Simulation summary

YNiH4 (Cmcm) by r2SCAN → density 5.15 g/cm³, energy above competing phases -17 meV/atom, cohesive energy 3.56 eV/atom, states at Fermi level 0.14 per eV per atom
L21 ScNi2Al by r2SCAN → density 5.80 g/cm³, energy above competing phases -5 meV/atom, cohesive energy 4.85 eV/atom, states at Fermi level 0.54 per eV per atom
Tl2GeI4 (P21212) by HSE06 → computed least direct gap 2.92 eV
Na2Cr2O7 (disodium dichromate) (C2/m), spin-restricted by r2SCAN → computed least direct gap 2.82 eV
LiMgSi (F-43m) by r2SCAN → resistivity at 300 K 17.6 μΩ cm
LiPd4H5 (I4/m) by r2SCAN → net moment 0.00 μB per atom
BaSrNb2O6 (P4/mmm) by r2SCAN → energy above competing phases 0 meV/atom
HfMoTe (P4/nmm) by r2SCAN+rVV10, for the best-conducting or the mean polarisation → energy of the lowest plasmon for the best-conducting or the mean polarisation 19.88 eV